Computed values

## As1 Au1 N2 Ti4 [P-6m2]
MACE-MPA-0 (machine-learned potential) results
elastic constant C44: 68.78 GPa
isotropic Poisson ratio (VRH): 0.314
polycrystalline longitudinal sound velocity: 5.866 km/s
transverse elastic wave velocity in the polycrystal: 3.057 km/s
Θ_D (elastic): 429.9 K

## I6 K2 Li1 Y1 [R3]
PET-MAD-S 1.6 (machine-learned potential) results
elastic constant C44: 4.64 GPa
isotropic Poisson ratio (VRH): 0.379
polycrystalline longitudinal sound velocity: 2.216 km/s
transverse elastic wave velocity in the polycrystal: 0.977 km/s
Θ_D (elastic): 95.38 K

## Ba2 Ir1 N1 Zn1 [P4/mmm]
MACE-MPA-0 (machine-learned potential) results
elastic constant C44: 16.27 GPa
isotropic Poisson ratio (VRH): 0.307
polycrystalline longitudinal sound velocity: 3.109 km/s
transverse elastic wave velocity in the polycrystal: 1.639 km/s
Θ_D (elastic): 182.3 K

## Ga3 La1 Rh1 [I4mm]
PET-OMAD-S (machine-learned potential) results
elastic constant C44: 18.97 GPa
isotropic Poisson ratio (VRH): 0.385
polycrystalline longitudinal sound velocity: 3.859 km/s
transverse elastic wave velocity in the polycrystal: 1.666 km/s
Θ_D (elastic): 209.3 K

## Au6 In1 Pd1 [I4/mmm]
PET-OMat-S (machine-learned potential) results
elastic constant C44: 19.38 GPa
isotropic Poisson ratio (VRH): 0.436
polycrystalline longitudinal sound velocity: 3.021 km/s
transverse elastic wave velocity in the polycrystal: 1.019 km/s
Θ_D (elastic): 131.7 K

## Nb2MoRu4Cu [P4/mmm]
MACE-MPA-0 (machine-learned potential) results
remark: doubtful: it relaxed to a cell whose proportions differ from the given one's by over 8%
elastic constant C44: 110.0 GPa
isotropic Poisson ratio (VRH): 0.352
polycrystalline longitudinal sound velocity: 6.123 km/s
transverse elastic wave velocity in the polycrystal: 2.927 km/s
Θ_D (elastic): 397.2 K

## Bi1 Ga2 Sr1 [P4/mmm]
PET-MAD-S 1.6 (machine-learned potential) results
elastic constant C44: 26.65 GPa
isotropic Poisson ratio (VRH): 0.269
polycrystalline longitudinal sound velocity: 3.112 km/s
transverse elastic wave velocity in the polycrystal: 1.748 km/s
Θ_D (elastic): 194.6 K

## Cu4 La1 Lu1 Ni6 [P6/mmm]
MACE-MPA-0 (machine-learned potential) results
elastic constant C44: 55.67 GPa
highest Γ-point phonon frequency of the simulation cell: 289.9 1/cm
enthalpy of mixing ΔH_mix from the P6/mmm end members LaNi3Cu2 and LuNi3Cu2: 2.431 meV atom⁻¹
isotropic Poisson ratio (VRH): 0.292
polycrystalline longitudinal sound velocity: 4.702 km/s
transverse elastic wave velocity in the polycrystal: 2.546 km/s

## Cu1 Rh4 [I4/m]
PET-OMat-S (machine-learned potential) results
elastic constant C44: 140.0 GPa
highest Γ-point phonon frequency of the simulation cell: 213.2 1/cm
isotropic Poisson ratio (VRH): 0.289
polycrystalline longitudinal sound velocity: 5.618 km/s
transverse elastic wave velocity in the polycrystal: 3.059 km/s
Θ_D (elastic): 425.0 K

## Ru6 Ta1 W1 [P4/mmm]
PET-OMAD-S (machine-learned potential) results
elastic constant C44: 186.2 GPa
isotropic Poisson ratio (VRH): 0.290
polycrystalline longitudinal sound velocity: 5.852 km/s
transverse elastic wave velocity in the polycrystal: 3.182 km/s
Θ_D (elastic): 437.6 K

## In4AlAs5 [I-4m2]
MACE-MPA-0+D3(BJ) (machine-learned potential) results
elastic constant C44: 34.82 GPa
isotropic Poisson ratio (VRH): 0.335
Vickers hardness (empirical model): 3.501 GPa
polycrystalline longitudinal sound velocity: 4.229 km/s
transverse elastic wave velocity in the polycrystal: 2.107 km/s
Θ_D (elastic): 233.6 K

## Ca1 Ga2 O6 Ti1 [R3]
MACE-MPA-0 (machine-learned potential) results
elastic constant C44: 47.80 GPa
isotropic Poisson ratio (VRH): 0.343
polycrystalline longitudinal sound velocity: 6.832 km/s
transverse elastic wave velocity in the polycrystal: 3.337 km/s
Θ_D (elastic): 500.8 K

## At2 Cd1 [I-42d]
PET-MAD-S 1.6 (machine-learned potential) results
elastic constant C44: 6.60 GPa
highest Γ-point phonon frequency of the simulation cell: 130.8 1/cm
isotropic Poisson ratio (VRH): 0.348
polycrystalline longitudinal sound velocity: 1.652 km/s
transverse elastic wave velocity in the polycrystal: 0.797 km/s
Θ_D (elastic): 75.70 K

## CdGa4P4Se [R3m]
PET-OMAD-S (machine-learned potential) results
elastic constant C44: 33.17 GPa
isotropic Poisson ratio (VRH): 0.273
polycrystalline longitudinal sound velocity: 5.181 km/s
transverse elastic wave velocity in the polycrystal: 2.897 km/s
Θ_D (elastic): 345.6 K

## Cu1 Rh1 W2 [I4/mmm]
MACE-MPA-0 (machine-learned potential) results
elastic constant C44: 138.5 GPa
isotropic Poisson ratio (VRH): 0.380

## Al1 In1 O3 [R3m]
PET-OMat-S (machine-learned potential) results
elastic constant C44: 102.3 GPa
isotropic Poisson ratio (VRH): 0.294
polycrystalline longitudinal sound velocity: 7.279 km/s
transverse elastic wave velocity in the polycrystal: 3.928 km/s
Θ_D (elastic): 582.8 K

## Hg1 Li2 Pb1 Te4 [I-42m]
PET-MAD-S 1.6 (machine-learned potential) results
elastic constant C44: 12.58 GPa
highest Γ-point phonon frequency of the simulation cell: 351.5 1/cm
isotropic Poisson ratio (VRH): 0.354
polycrystalline longitudinal sound velocity: 2.548 km/s
transverse elastic wave velocity in the polycrystal: 1.211 km/s
Θ_D (elastic): 125.6 K

## Ca1 O2 Pb1 S1 [P4mm]
SevenNet-l3i5 (machine-learned potential) results
elastic constant C44: 13.59 GPa
isotropic Poisson ratio (VRH): 0.314
polycrystalline longitudinal sound velocity: 3.911 km/s
transverse elastic wave velocity in the polycrystal: 2.037 km/s
Θ_D (elastic): 253.7 K

## ordered CdCu2S1.5Se1.5 [P3m1]
PET-MAD-S 1.6 (machine-learned potential) results
elastic constant C44: 13.46 GPa
isotropic Poisson ratio (VRH): 0.406
polycrystalline longitudinal sound velocity: 4.001 km/s
transverse elastic wave velocity in the polycrystal: 1.588 km/s
Θ_D (elastic): 194.4 K

## Cu1 In1 Sn1 Te4 [I-4]
DFT-LDA results
elastic constant C44: 23.64 GPa
isotropic Poisson ratio (VRH): 0.266
polycrystalline longitudinal sound velocity: 3.003 km/s
transverse elastic wave velocity in the polycrystal: 1.696 km/s
Θ_D (elastic): 177.9 K

## In1 S1 Ti2 [R3m]
PET-MAD-S 1.6 (machine-learned potential) results
elastic constant C44: 65.48 GPa
isotropic Poisson ratio (VRH): 0.283
polycrystalline longitudinal sound velocity: 5.636 km/s
transverse elastic wave velocity in the polycrystal: 3.101 km/s
Θ_D (elastic): 395.4 K

## Al2 As7 Ga2 In3 [R3m]
PET-OMAD-S+D3(BJ) (machine-learned potential) results
elastic constant C44: 24.92 GPa
isotropic Poisson ratio (VRH): 0.303
Vickers hardness (empirical model): 4.401 GPa
polycrystalline longitudinal sound velocity: 4.459 km/s
transverse elastic wave velocity in the polycrystal: 2.371 km/s
Θ_D (elastic): 272.3 K

## RbKAg2Se2 [P-3m1]
DFT (PBEsol) results
elastic constant C44: 13.71 GPa
isotropic Poisson ratio (VRH): 0.269
polycrystalline longitudinal sound velocity: 3.335 km/s
transverse elastic wave velocity in the polycrystal: 1.876 km/s
Θ_D (elastic): 205.3 K

## C3 Mo1 Ta2 W1 [R3m]
PET-OMat-S (machine-learned potential) results
elastic constant C44: 43.19 GPa
isotropic Poisson ratio (VRH): 0.365
polycrystalline longitudinal sound velocity: 5.393 km/s
transverse elastic wave velocity in the polycrystal: 2.489 km/s
Θ_D (elastic): 365.7 K